First-principles data

| Crystal | Space group | Case | Method | Remark | Result |
|---|---|---|---|---|---|
| monoclinic ZrO₂ | #14 | Zr-site Si adjacent to O-site F, charge 0, spin 1/2, on the O site with 4 Zr at a mean 2.21 Å, about C1 symmetry, nucleus: O with 1 Si at 1.68 Å and 2 Zr at 2.15 Å, 1.68 Å from the atom with the most spin | DFT-HSE06 | this charge is never the stable one | net p spin on the atom (in its PAW sphere) 0.034 electrons |
| Si dangling bond (backed by three Si) with added F near the interface of HfO2/SiO2 on Si(001) (model 2) | - | distance from interface 1 0.8 Å, within Si, upper (001) face adjoining SiO₂ | DFT-HSE06 | one site in one model; the site was built around H, so may be tight; a lower structure may be missing; not checked against measurements | binding energy (positive if bound) relative to interstitial F 6.6 Å into the Si (Fermi level at the VBM of Si) 2.40 eV; binding energy (positive if bound) relative to interstitial F 6.6 Å into the Si (Fermi level at mid-gap of Si) 3.01 eV; binding energy (positive if bound) relative to interstitial F 6.6 Å into the Si (Fermi level at the CBM of Si) 2.73 eV |